DFT results

Al3Rh3IrCo2Ti3 (Imm2) was studied in MACE-MPA-0 (machine-learned potential) (remark: doubtful: it relaxed to a cell whose proportions differ from the given one's by over 8%), where its Hill-averaged shear modulus G_H equals 67.30 GPa, its E_Hill equals 182.2 GPa, its highest zone-center phonon frequency of the computed cell equals 338.8 cm^-1, its ΔE_mix vs. I-4m2 TiIrRhAl and I-4m2 TiCoRhAl equals -1.827 meV per atom, its VRH Poisson's ratio equals 0.353 and its longitudinal acoustic velocity (polycrystalline average) equals 5.907 km s⁻¹.